Computed values

## Al3Ir in P63/mmc, free-standing 0.95 nm diameter [2-1-10] nanowire, 20 atoms per repeat, as Al15Ir5
r2SCAN results
mean bond-length relaxation (d_relaxed − d_ideal)/d_ideal from the ideal cut: -1.3 %
maximum wire width measured from nucleus to nucleus: 9.2 Å